Simulation summary

Calculations on C substituting for Si at the coincidence interface of B20 CoSi(001) with N-terminated TiN(111) (substituting on the most open Si site, one solute atom per 1.15 nm², matched at 6:15 surface cells, rotated by 0°, TiN strained by 1.5% and -2.4%) with DFT (r2SCAN) (remark: not checked against measurements; an idealized interface, with no sites tried inside the TiN; may not be fully relaxed; the host has moments that may be an artifact; the interface was relaxed in a higher electronic state) yield a segregation energy from a substitutional site in bulk CoSi (negative if bound) of -1.23 eV.

With DFT (r2SCAN), we obtain for Cl substituting for Si at the coincidence interface of B20 CoSi(001) with Ti(0001) (solute replaces Si, solute–interface distance 0.3 Å, concentration 1 atom per 1.15 nm², surface meshes matched 6:15, azimuthal rotation 0°, epitaxial strains in Ti of 3.4% and -0.5%) (remark: not checked against measurements; an idealized interface, with no sites tried inside the Ti; the partner has distorted; a lower structure may exist; a lower, rearranged form isn't counted; the host has moments that may be an artifact; the interface was relaxed in a higher electronic state) a segregation energy from a substitutional site in bulk CoSi (negative if bound) of -2.70 eV.

Calculations on S substituting for Si at the coincidence interface of B20 CoSi(001) with Ta-terminated WC-type TaN(0001) (one solute per 1.54 nm² of interface, lattice-matched at 8:21 surface cells with a 0° twist, mismatch strain of -0.5% and -1.5% taken up by TaN) with DFT (PBEsol) (remark: not checked against measurements; an idealized interface, with no sites tried inside the TaN; the interface was relaxed in a higher electronic state) yield a segregation energy from a substitutional site in bulk CoSi (negative if bound) (most stable site) of -1.77 eV.

With DFT (r2SCAN), we obtain for Co substituting for Si at the coincidence interface of B20 CoSi(001) with bcc Ta(110) (substituting on the most open Si site, one antisite atom per 1.15 nm², matched at 6:15 surface cells, rotated by 1°, Ta strained by 2.7% and -3.2%) (remark: not checked against measurements; an idealized interface, with no sites tried inside the Ta; a lower structure may exist; the host has moments that may be an artifact; the interface was relaxed in a higher electronic state) a segregation energy from a substitutional site in bulk CoSi (negative if bound) of -0.90 eV.

With DFT (r2SCAN), we obtain for Al-for-Co substitution at the B20 CoSi(001)//O-terminated α-quartz SiO2(0001) coincidence interface (substitutional at the most loosely packed Co site, 1.54 nm² per solute, 8:7 supercell matching, rotation 0°, in-plane strain in SiO2 of 2.9% and 1.8%) (remark: not checked against measurements; an idealized interface, with no sites tried inside the SiO2; the partner has distorted; the host has moments that may be an artifact; the interface was relaxed in a higher electronic state) a segregation energy from a substitutional site in bulk CoSi (negative if bound) of -2.37 eV.

Calculations on Co substituting for Si at the coincidence interface of B20 CoSi(001) with Ru(0001) (one antisite atom per 0.96 nm², matched at 5:15 surface cells, rotated by 11.6°, Ru strained by 2.5% and -1.4%) with DFT (r2SCAN) (remark: not checked against measurements; an idealized interface, with no sites tried inside the Ru; the host has moments that may be an artifact; the interface was relaxed in a higher electronic state) yield a segregation energy from a substitutional site in bulk CoSi (negative if bound) (most stable site) of -0.73 eV.

Calculations on Cl substituting for Co at the coincidence interface of B20 CoSi(001) with two sheets of graphene (one solute atom per 0.77 nm², matched at 4:15 surface cells, rotated by 15°, graphene strained by 0.8% and -3%) with rev-vdW-DF2 (remark: not checked against measurements; an idealized interface, with no sites tried inside the graphene; the interface was relaxed in a higher electronic state; the solute relaxes over 1 Å off that site) yield a segregation energy from a substitutional site in bulk CoSi (negative if bound) (most stable site) of -5.63 eV.